Computed values

compound & space group & functional & remark & mixing energy relative to LaAg$_3$Al$_2$ and LaPt$_3$Al$_2$ in the P6/mmm structure [meV/atom] \\
\hline
LaAgPt2Al2 & Cccm & r2SCAN meta-GGA & doubtful: the cell and its end members may not have kept one structure & 24.68 \\